Q: What does r2SCAN+rVV10 give for ZrSiI [P4/nmm]?
A: The flat-surface solar absorptance is 60 %, the −Re(ε)/Im(ε) at a wavelength of 633 nm is 0.00, the reflectance at 633 nm is 39 %, the visible light transmittance of a film 10 nm thick is 44 % and the 633 nm reflectivity contrast between light polarizations is 11 points.

Q: What does r2SCAN give for CrB-type vanadium monoboride [Cmcm]?
A: The flat-surface solar absorptance is 43 %, the −Re(ε)/Im(ε) at a wavelength of 450 nm is 0.00, the reflectance at 450 nm is 47 % and the 450 nm reflectivity contrast between light polarizations is 6 points.

Task: estimate the r2SCAN+rVV10 result for CaPtBi [Pnma].
Answer: flat-surface solar absorptance 51 % and plasma frequency anisotropy ωp,mid/ωp,max along the principal axes 0.80

Q: What does r2SCAN give for YRh6Ge4 [P-6m2]?
A: The flat-surface solar absorptance is 45 %, the −Re(ε)/Im(ε) at a wavelength of 633 nm is 0.00, the reflectance at 633 nm is 55 %, the visible light transmittance of a film 10 nm thick is 23 %, the 633 nm reflectivity contrast between light polarizations is 1 points and the average interband ε2 from 800 to 2500 nm is 35.8.

Q: What does r2SCAN give for Ir3Si [I4/mcm]?
A: The flat-surface solar absorptance is 43 %, the −Re(ε)/Im(ε) at a wavelength of 633 nm is 0.00, the reflectance at 633 nm is 58 %, the visible light transmittance of a film 10 nm thick is 13 %, the 633 nm reflectivity contrast between light polarizations is 3 points and the average interband ε2 from 800 to 2500 nm is 37.9.

Task: estimate the r2SCAN result for LiZnGa [Pnma].
Answer: flat-surface solar absorptance 34 %, −Re(ε)/Im(ε) at a wavelength of 250 nm 2.05, reflectance at 250 nm 76 %, visible light transmittance of a film 10 nm thick 16 % and 250 nm reflectivity contrast between light polarizations 7 points

Q: What does r2SCAN+rVV10 give for Lu4NH4 [P3m1]?
A: The flat-surface solar absorptance is 52 %, the −Re(ε)/Im(ε) at a wavelength of 633 nm is 0.19, the reflectance at 633 nm is 37 %, the visible light transmittance of a film 10 nm thick is 61 % and the 633 nm reflectivity contrast between light polarizations is 13 points.

Q: What does r2SCAN give for KRu2Ge2 [Fddd]?
A: The flat-surface solar absorptance is 53 %, the −Re(ε)/Im(ε) at a wavelength of 633 nm is 0.00, the reflectance at 633 nm is 42 %, the visible light transmittance of a film 10 nm thick is 34 %, the 633 nm reflectivity contrast between light polarizations is 14 points and the average interband ε2 from 800 to 2500 nm is 20.7.

Q: What does r2SCAN give for CaAl3Ge [I4mm]?
A: The flat-surface solar absorptance is 40 %, the −Re(ε)/Im(ε) at a wavelength of 250 nm is 1.39, the reflectance at 250 nm is 69 % and the visible light transmittance of a film 10 nm thick is 16 %.

Q: What does r2SCAN+rVV10 give for CaPt3P [P4/nmm]?
A: The flat-surface solar absorptance is 44 %, the −Re(ε)/Im(ε) at a wavelength of 633 nm is 0.01 and the reflectance at 633 nm is 58 %.

Q: What does r2SCAN give for titanium disulfide (TiS2) [P-3m1] (wavelength: 633, thickness: 10)?
A: The flat-surface solar absorptance is 57 %, the luminous transmittance T_lum at a film thickness of 10 nm is 30 % and the hyperbolic window width ΔE is 0.00 eV.

Q: What does r2SCAN give for MgHg2Cd3Zn2 [Amm2]?
A: The flat-surface solar absorptance is 14 %, the −Re(ε)/Im(ε) at a wavelength of 532 nm is 1.69, the reflectance at 532 nm is 83 %, the visible light transmittance of a film 10 nm thick is 16 % and the 532 nm reflectivity contrast between light polarizations is 10 points.

Task: estimate the r2SCAN result for VMo2SiC [Cmcm].
Answer: flat-surface solar absorptance 39 %, −Re(ε)/Im(ε) at a wavelength of 450 nm 0.24, reflectance at 450 nm 57 % and 450 nm reflectivity contrast between light polarizations 6 points

Task: estimate the r2SCAN result for RbIrO3 [Cmcm] (wavelength: 633, thickness: 10).
Answer: flat-surface solar absorptance 69 %, visible light transmittance of a film 10 nm thick 68 % and 633 nm reflectivity contrast between light polarizations 9 points

Task: estimate the r2SCAN result for Ti3N3IF2 [Pmmm].
Answer: flat-surface solar absorptance 57 %, −Re(ε)/Im(ε) at a wavelength of 633 nm 0.00, reflectance at 633 nm 38 % and visible light transmittance of a film 10 nm thick 69 %

Q: What does r2SCAN give for PdAgZn2 [Fm-3m]?
A: The flat-surface solar absorptance is 15 %, the −Re(ε)/Im(ε) at a wavelength of 633 nm is 10.13, the reflectance at 633 nm is 95 % and the visible light transmittance of a film 10 nm thick is 67 %.

Task: estimate the r2SCAN result for SrPt2Al2 [P4/nmm].
Answer: flat-surface solar absorptance 31 %, −Re(ε)/Im(ε) at a wavelength of 633 nm 0.84, reflectance at 633 nm 69 %, visible light transmittance of a film 10 nm thick 34 % and 633 nm reflectivity contrast between light polarizations 8 points

Q: What does r2SCAN give for HfRe [Pm-3m]?
A: The flat-surface solar absorptance is 36 %, the −Re(ε)/Im(ε) at a wavelength of 800 nm is 2.12, the reflectance at 800 nm is 81 % and the visible light transmittance of a film 10 nm thick is 46 %.

Q: What does r2SCAN give for ordered LiMgHg0.5Cd2.5 [P2_1/m]?
A: The flat-surface solar absorptance is 20 %, the −Re(ε)/Im(ε) at a wavelength of 300 nm is 2.30, the reflectance at 300 nm is 77 %, the visible light transmittance of a film 10 nm thick is 18 %, the 300 nm reflectivity contrast between light polarizations is 5 points and the plasma frequency anisotropy ωp,mid/ωp,max along the principal axes is 0.94.

Q: What does r2SCAN give for NiCuBe2 [Fm-3m]?
A: The flat-surface solar absorptance is 23 %, the −Re(ε)/Im(ε) at a wavelength of 800 nm is 3.34, the reflectance at 800 nm is 89 % and the visible light transmittance of a film 10 nm thick is 42 %.

Q: What does r2SCAN give for BaMg3Zn2 [P6/mmm]?
A: The flat-surface solar absorptance is 28 %, the −Re(ε)/Im(ε) at a wavelength of 250 nm is 1.44, the reflectance at 250 nm is 61 %, the visible light transmittance of a film 10 nm thick is 28 %, the 250 nm reflectivity contrast between light polarizations is 2 points and the plasma frequency anisotropy ωp,mid/ωp,max along the principal axes is 0.72.

Q: What does r2SCAN+rVV10 give for AuCu3-type ThSn3?
A: The flat-surface solar absorptance is 27 % and the −Re(ε)/Im(ε) at a wavelength of 800 nm is 0.73.

Q: What does r2SCAN+rVV10 give for LuInSn2 [P4/mmm]?
A: The flat-surface solar absorptance is 23 %, the −Re(ε)/Im(ε) at a wavelength of 633 nm is 0.81, the reflectance at 633 nm is 73 %, the visible light transmittance of a film 10 nm thick is 17 %, the 633 nm reflectivity contrast between light polarizations is 10 points and the average interband ε2 from 800 to 2500 nm is 49.5.

Q: What does r2SCAN give for CaPtIn2 [Cmcm]?
A: The flat-surface solar absorptance is 41 %, the −Re(ε)/Im(ε) at a wavelength of 532 nm is 0.00, the reflectance at 532 nm is 48 %, the visible light transmittance of a film 10 nm thick is 29 % and the 532 nm reflectivity contrast between light polarizations is 10 points.